r²SCAN+rVV10 predicts that NdPmBr3 (space group C2/m) has a hole effective mass along the b axis of 2.1 m0, a hole effective mass at 14° from the a axis of 2.6 m0 and a hole effective mass at 14° from the c* axis of 7.7 m0.

DFT-r2SCAN gives Zr3Co6Ge2 (space group Im-3m) a shortest Co–Ge distance of 2.42 angstrom and a shortest Zr–Co distance of 2.67 angstrom.

DFT-r2SCAN gives Rh4CuAl5 (space group P4/mmm) a G-modulus of 108 GPa, a Young's modulus of elasticity of 274 GPa, a Poisson coefficient of 0.27, a volumetric mass density of 7.70 g/cc, a modulus of hydrostatic compression of 196 GPa and a universal elastic anisotropy (A_U) of 0.12.

DFT-r2SCAN gives K3Ca2RhO6 (space group C2/m) a hole effective mass along the b axis of 4.7 m0 and a hole effective mass at 4° from the a axis of 9.7 m0.

DFT-r2SCAN predicts that ScZnAlSn (space group Pmmm) has a Sn 5s orbital occupancy per atom of 1.4, a DOS-weighted average of E − E_F over occupied Sn 5s states of -8.24 eV, a Sn 5p orbital occupancy per atom of 3.1 and a DOS-weighted average of E − E_F over occupied Sn 5p states of -3.80 eV.

DFT-r2SCAN predicts that Zr5Pb3 (space group P63/mcm) has an EFG V_zz (Pb) of 22.8 ×10²¹ V/m² and an EFG asymmetry (Pb) of 0.85.

DFT-r2SCAN gives La5NiAu2 (space group Pbam) a DOS at E_F with SOC of 1.10 per eV per atom.

r²SCAN+U predicts that Ba2Cu2CrF12 (space group P-1) has a F 2p orbital occupancy per atom of 5.7 and a VBM-referenced center of mass of the occupied F 2p partial DOS of -2.99 eV.